## amorphous Sb28Ge10Se52S10
r²SCAN results
remark: a learned potential made the glass
static relative permittivity: 18.1

## amorphous Hf71Nb29 oxide
r²SCAN results
remark: a learned potential made the glass
static relative permittivity: 22.7

## InGeAsSe glass (atomic ratio In:Ge:As:Se = 20:25:6:49)
r²SCAN results
remark: a learned potential made the glass
static relative permittivity: 20.7

## Si25.8Al12.7O43N18.4 glass
r²SCAN results
remark: a learned potential made the glass
static relative permittivity: 6.58

## amorphous Ge13Se50Te37
r²SCAN results
remark: a learned potential made the glass
static relative permittivity: 17.6

## Hf23.8Lu17.3O29.4N29.4 glass
r²SCAN results
remark: a learned potential made the glass
static relative permittivity: 21.2

## Si29.4Al4.8O65.9 glass
r²SCAN results
remark: a learned potential made the glass
static relative permittivity: 4.11

## amorphous Si51B27Mg22 oxynitride with 15% N
r²SCAN results
remark: a learned potential made the glass
static relative permittivity: 5.65

## SiSe9 glass
r²SCAN results
remark: a learned potential made the glass
static relative permittivity: 7.20

## Si17.2Y13.7Al8.2O48.8N12.2 glass
r²SCAN results
remark: a learned potential made the glass
static relative permittivity: 11.7

## La17.8Nb13.2Ba4.6O64.3 glass
r²SCAN results
remark: a learned potential made the glass
static relative permittivity: 21.9

## Si19.9Al13.9Ca6O46.9N13.2 glass
r²SCAN results
remark: a learned potential made the glass
static relative permittivity: 7.75